Q: What does r2SCAN give for S substituting for Sc at the metastable form of the coincidence interface of Al3Sc(111) with N-terminated wurtzite AlN(000-1) (solute coverage 1 atom per 1.16 nm², 4:13 coincidence cell, 13.9° rotation, AlN strained 3.2% and 3.2%) (remark: not checked against measurements; an idealized interface, with no sites tried inside the AlN; the clean interface may be only metastable; the conductor would break within itself first; the fracture surfaces are metastable)?
A: The free-surface segregation energy from a substitutional site in bulk Al3Sc (negative if bound) (solute on the Al3Sc fracture surface) is -4.40 eV.

Q: What does r2SCAN give for Cl in place of an interfacial Al atom in the Al3Sc(111)/Ru(0001) coincidence cell (interfacial solute density of one atom per 0.87 nm², 3:13 surface cells in coincidence at 16.1°, ruthenium layer strained by 2.7% and 2.7%) (remark: not checked against measurements; an idealized interface, with no sites tried inside the Ru; the two sides sheared, so it depends on the coverage; the conductor would break within itself first)?
A: The free-surface segregation energy from a substitutional site in bulk Al3Sc (negative if bound) (solute on the Al3Sc fracture surface) is -3.36 eV.

Task: estimate the r2SCAN result for S-for-Sc substitution at the CSL interface of Al3Sc(111) and N-terminated TiN(111) (solute coverage 1 atom per 0.87 nm², 1:4 coincidence cell, 0° rotation, TiN strained -3.4% and -3.4%) (remark: not checked against measurements; an idealized interface, with no sites tried inside the TiN; the conductor would break within itself first).
Answer: free-surface segregation energy from a substitutional site in bulk Al3Sc (negative if bound) (solute on the Al3Sc fracture surface) -2.11 eV

Task: estimate the r2SCAN result for S_Sc at the Al3Sc(111)/α-quartz SiO2(0001) coincidence interface with O-terminated SiO2 (solute coverage 1 atom per 0.87 nm², 3:4 coincidence cell, 30° rotation, SiO2 strained 1.7% and 1.7%) (remark: not checked against measurements; an idealized interface, with no sites tried inside the SiO2; the partner has distorted; a lower structure may exist; the conductor would break within itself first; the fracture surfaces are metastable; the bare oxygen-rich face may have a lower form).
Answer: free-surface segregation energy from a substitutional site in bulk Al3Sc (negative if bound) (solute on the Al3Sc fracture surface) -3.53 eV